{"formula": "IrSi", "sg": "Pnma, no. 62", "case": "(201) slab, outer planes as cut: Ir/Si/Si/Ir at depths of 0.0/0.4/0.7/1.1 Å, axes: 5.6 × 3.3 × 6.3 Å", "xc": "optB88-vdW//rev-vdW-DF2", "remark": "not checked against measurements", "specific surface energy [J/m2]": 2.38}
{"formula": "free-standing (-111) slab of monoclinic (P21/c) Hf0.5Zr0.5O2 with 3 cation layers", "case": "ordering: alternating Hf/Zr planes, in-plane lattice: relaxed, areas: as cut, adsorbates: none", "xc": "r2SCAN+rVV10", "remark": "not checked against measurements", "specific surface energy (mean of both faces) [J/m2]": 1.38, "relative energy ΔE referenced to monoclinic P21/c bulk [meV per cation]": 629.9, "abs(E_vac(top face) − E_vac(bottom face)) [eV]": 0.00}
{"formula": "unsupported (211) nanosheet comprising 5 cationic layers of antipolar Pbca-HfO2", "case": "orientation referred to a 10.0 Å × 5.2 Å × 5.0 Å cell, in-plane strain ε_xx = ε_yy = -1.5%, uncovered faces", "xc": "r2SCAN on r2SCAN+rVV10 geometries", "remark": "not checked against measurements", "specific surface energy (mean of both faces, relative to the equally strained crystal) [J/m2]": 1.29, "energy with respect to strain-free monoclinic bulk (P21/c) [meV per cation]": 421.4, "E_rel of the parent bulk at equal strain (ref. unstrained bulk m-phase, P21/c) [meV per cation]": 72.1, "abs(E_vac(top face) − E_vac(bottom face)) [eV]": 0.00}
{"formula": "slab model of the orthorhombic Pca21 ZrO2 (101) surface (free-standing, 8 cation layers)", "case": "polar c axis, 37 Å² surface cell with 1 H2O adsorbed per face and 1 H⁺ moved from the P+ face to the P− face", "xc": "r2SCAN on r2SCAN+rVV10 geometries", "remark": "not checked against measurements", "specific surface energy (mean of both faces, relative to the crystal and free H2O at 0 K) [J/m2]": 0.85, "energy with respect to the bulk monoclinic (P21/c) phase and isolated H2O at 0 K [meV per cation]": 295.6, "parent-crystal ΔE vs. bulk monoclinic (P21/c) [meV per cation]": 50.0, "H2O adsorption energy per cell relative to the bare film (negative = favorable) [eV]": -4.870}
{"formula": "free-standing wurtzite (P6_3mc) AlN(10-10) slab with 5 cation layers", "case": "clean surface", "xc": "one-shot HSE06 on r2SCAN+rVV10 orbitals and geometries", "remark": "not checked against measurements", "specific surface energy (mean of both faces) [J/m2]": 2.35, "total energy minus that of bulk wurtzite (B4, P63mc) [meV per cation]": 452.9}
{"formula": "WSi2", "sg": "I4/mmm, no. 139", "case": "(213) slab, axes: 3.2 × 3.2 × 7.9 Å", "xc": "rev-vdW-DF2", "remark": "not checked against measurements", "specific surface energy [J/m2]": 2.70}
{"formula": "MoSi2", "sg": "I4/mmm", "case": "(102) surface, outer planes as cut: Si/Mo/Si/Si at depths of 0.0/0.4/0.9/1.2 Å, axes: 3.2 × 3.2 × 7.9 Å", "xc": "RPBE//rev-vdW-DF2", "remark": "not checked against measurements", "specific surface energy [J/m2]": 2.12}
{"formula": "a free-standing (11-20) film of 5 cation layers cut from wurtzite (P63mc) GaN", "case": "bare", "xc": "LDA on r2SCAN+rVV10 geometries", "remark": "not checked against measurements", "specific surface energy (mean of both faces) [J/m2]": 2.05, "total energy minus that of bulk wurtzite (B4, P63mc) [meV per cation]": 732.9, "abs(E_vac(top face) − E_vac(bottom face)) [eV]": 0.00}
{"formula": "unsupported (100) thin film of I41/amd anatase TiO2 with a thickness of 8 metal-atom layers", "case": "2×1 in-plane cell, uptake of 4 HCl per face per 72 Å²", "xc": "r2SCAN+rVV10", "remark": "not checked against measurements", "specific surface energy (mean of both faces, relative to the crystal and free HCl at 0 K) [J/m2]": -0.17, "integral adsorption energy per HCl, starting from the uncovered film (negative for exothermic uptake) [eV]": -1.283}
{"formula": "freestanding ZnO thin film with (100) surfaces and 8 cation layers derived from the Fm-3m rocksalt structure", "case": "clean surface", "xc": "one-shot HSE06 on r2SCAN+rVV10 orbitals and geometries", "remark": "not checked against measurements", "specific surface energy (mean of both faces) [J/m2]": 0.66, "total energy minus that of bulk wurtzite (B4, P63mc) [meV per cation]": 349.6, "energy of the crystal that it was cut from relative to the bulk wurtzite (P63mc) phase [meV per cation]": 256.7}
{"formula": "freestanding (10-10)-oriented α-Al2O3 (corundum structure, R-3c) film 12 cation layers thick", "case": "orientation referred to a 4.8 Å × 4.8 Å × 13.0 Å cell, in-plane strain ε_xx = ε_yy = -2%, uncovered faces", "xc": "r2SCAN+rVV10", "remark": "not checked against measurements", "specific surface energy (mean of both faces, relative to the equally strained crystal) [J/m2]": 2.57, "energy relative to the bulk α (corundum, R-3c) phase without strain [meV per cation]": 425.5, "energy of the equally strained crystal that it was cut from relative to the bulk α (corundum, R-3c) phase without strain [meV per cation]": 29.7, "abs(E_vac(top face) − E_vac(bottom face)) [eV]": 0.00}
{"formula": "Mo3Si", "sg": "Pm-3n, no. 223", "case": "(100) slab, outer planes as cut: Mo/Mo2Si/Mo/Mo2Si at depths of 0.0/1.2/2.4/3.7 Å", "xc": "rev-vdW-DF2", "remark": "not checked against measurements", "specific surface energy (at mid-range chemical potentials) [J/m2]": 3.23, "specific surface energy (Si-poor limit) [J/m2]": 3.20, "specific surface energy (Si-rich limit) [J/m2]": 3.25}
{"formula": "NiSi", "sg": "Pnma, no. 62", "case": "(111) slab, outer planes as cut: Si/Ni/Si2/Ni at depths of 0.0/0.2/0.4/0.6 Å, axes: 5.2 × 3.4 × 5.6 Å", "xc": "RPBE//rev-vdW-DF2", "remark": "not checked against measurements", "specific surface energy (at mid-range chemical potentials) [J/m2]": 1.40}
{"formula": "Cu", "sg": "Fm-3m, no. 225", "case": "(243) slab, unreconstructed (111) vicinal", "xc": "LDA on rescaled PBEsol geometries", "remark": "not checked against measurements", "specific surface energy [J/m2]": 2.03, "experimental value": "Cu (Fm-3m): mean surface energy 1.72 J/m² (polycrystal)"}
{"formula": "ScSi", "sg": "Cmcm, no. 63", "case": "(130) slab, outer planes as cut: Si/Sc/Sc/Si at depths of 0.0/0.4/0.8/1.2 Å, axes: 4.0 × 9.9 × 3.7 Å", "xc": "rev-vdW-DF2", "remark": "not checked against measurements", "specific surface energy [J/m2]": 1.86}
{"formula": "NbAl3", "sg": "I4/mmm, no. 139", "case": "(110) slab, outer planes as cut: Al2/AlNb/Al2/AlNb at depths of 0.0/1.4/2.7/4.1 Å, axes: 3.8 × 3.8 × 8.6 Å", "xc": "rev-vdW-DF2", "remark": "not checked against measurements", "specific surface energy (at mid-range chemical potentials) [J/m2]": 1.51, "specific surface energy (Al-poor limit) [J/m2]": 1.68, "specific surface energy (Al-rich limit) [J/m2]": 1.34}
{"formula": "free-standing (110)-cut slab of CaF₂-type CeO2 (Fm-3m) containing 8 cation planes", "case": "relaxed in-plane lattice parameters, as-cut surface areas, clean surfaces", "xc": "HSE06 on r2SCAN+rVV10 geometries", "remark": "not checked against measurements", "specific surface energy (mean of both faces) [J/m2]": 1.10, "energy relative to the bulk cubic (fluorite, Fm-3m) phase [meV per cation]": 357.2, "abs(E_vac(top face) − E_vac(bottom face)) [eV]": 0.00}
{"formula": "Rh2Si", "sg": "Pnma", "case": "(111) surface, outer planes as cut: Si/Rh/Rh/Si at depths of 0.0/0.1/0.3/0.4 Å, axes: 5.5 × 3.9 × 7.4 Å", "xc": "optB88-vdW//rev-vdW-DF2", "remark": "not checked against measurements", "specific surface energy (at mid-range chemical potentials) [J/m2]": 2.33}
{"formula": "TiN", "sg": "Fm-3m, no. 225", "case": "(201) slab, unreconstructed (100) vicinal", "xc": "r2SCAN+rVV10 on rescaled PBEsol geometries", "remark": "not checked against measurements", "specific surface energy [J/m2]": 2.59}
{"formula": "isolated slab of 6 cation layers cut parallel to the (100) plane of β-Ga2O3 (space group C2/m)", "case": "(a, b, c) = (12.2, 3.0, 5.8) Å for indexing, bare slab in a (2 × 1) simulation cell", "xc": "r2SCAN+rVV10", "remark": "not checked against measurements", "specific surface energy (mean of both faces) [J/m2]": 0.89, "energy relative to the bulk β (C2/m) phase [meV per cation]": 163.7, "abs(E_vac(top face) − E_vac(bottom face)) [eV]": 0.00}
{"formula": "NiSi2", "case": "(112) slab, fluorite structure, unreconstructed, terrace ending in a whole Si-Ni-Si layer, vicinal to (111), lowest-energy edge termination in PBEsol at midway chemical potentials, whose least coordinated atom is Si with 5 neighbours, stoichiometric", "xc": "r2SCAN+rVV10 on rescaled PBEsol geometries", "remark": "not checked against measurements", "specific surface energy [J/m2]": 1.64}
{"formula": "freestanding MgO thin film with (110) surfaces and 10 cation layers derived from the Fm-3m rocksalt structure", "case": "2×2 in-plane cell, uptake of 5 H2O per face per 50 Å²", "xc": "r2SCAN on r2SCAN+rVV10 geometries", "remark": "the same calculation in r2SCAN+rVV10 missed its lab check", "specific surface energy (mean of both faces, relative to the crystal and free H2O at 0 K) [J/m2]": -0.66, "integral adsorption energy per H2O, starting from the uncovered film (negative for exothermic uptake) [eV]": -1.969}